We ran r2SCAN on rock salt silver bromide in Fm3̄m and found that its heat of formation is -0.46 eV/atom. In the lab, AgBr (Fm-3m) shows a formation enthalpy of -100.4 kJ/mol (298.15 K). We ran r²SCAN+rVV10 on Ba5Se4S in Immm and found that its heat of formation is -2.40 eV/atom. We ran r²SCAN+rVV10 on arsenic pentaselenide (As₂Se₅) in Fdd2 and found that its heat of formation is -0.04 eV/atom. When MgCr₂F₁₂ in P1̄ is calculated with r²SCAN+U+rVV10, the heat of formation is -2.60 eV/atom. When strontium pyroniobate (Sr₂Nb₂O₇) in Cmcm is calculated with r2SCAN, the heat of formation is -3.20 eV/atom. When Ag₄TeO₅ in C2/c is calculated with r2SCAN, the heat of formation is -0.54 eV/atom. We ran r2SCAN on Sc₃IrO₆ in R3̄ and found that its heat of formation is -3.03 eV/atom. We ran r2SCAN on CuSnIrS₄ in Imma and found that its heat of formation is -0.55 eV/atom. We ran r2SCAN on Rh3Tl2S2 in R-3m and found that its heat of formation is -0.41 eV/atom. When K₂GeAs₂ in Ibam is calculated with r²SCAN+rVV10, the heat of formation is -0.51 eV/atom. When Ag₅F₇ in P1̄ is calculated with r2SCAN, the heat of formation is -1.25 eV/atom. We ran r²SCAN+rVV10 on tin(II) monofluorophosphate (SnPO₃F) in P2₁/c and found that its heat of formation is -2.28 eV/atom. When Ce₃AgSiS₇ in P6₃ is calculated with r2SCAN, the heat of formation is -1.78 eV/atom. When Nb₂Te₃ in C2/m is calculated with r²SCAN+rVV10, the heat of formation is -0.54 eV/atom. We ran r²SCAN+U on NbVO4 in C2/m and found that its heat of formation is -2.83 eV/atom. We ran r2SCAN on KNaPrTaO₅ in P4/nmm and found that its heat of formation is -2.95 eV/atom. We ran r2SCAN on quartz-type boron phosphate and found that its heat of formation is -2.45 eV/atom. When La₃AuO₆ in P2/m is calculated with r2SCAN, the heat of formation is -2.92 eV/atom. We ran r2SCAN on Sc₂AsSe in P6₃/mmc and found that its heat of formation is -1.77 eV/atom. We ran r2SCAN on Bi₂O₂(SO₃) in P1 and found that its heat of formation is -1.31 eV/atom. We ran r²SCAN+rVV10 on Sb₂TeS₂ in R3m and found that its heat of formation is -0.21 eV/atom. When hexagonal holmium hydroxide is calculated with r2SCAN, the heat of formation is -2.13 eV/atom. We ran r2SCAN on CaTa₄O₈ in Cm and found that its heat of formation is -2.97 eV/atom. We ran r2SCAN on BaY₂PtO₅ in P4/mbm and found that its heat of formation is -2.96 eV/atom.